Calculated properties

According to r²SCAN+rVV10, one Ne atom in Sc2O3 (amorphous) (at rest in the lowest-energy site of one cell, centered 2.47 Å from the nearest atom of the pristine glass, shortest contact Ne–O 2.54 Å) (remark: a learned potential made the glass) has a Bader charge of Ne of -0.06 e, a largest displacement of an atom of the glass of 0.09 Å and a strain energy of the glass of 0.05 eV.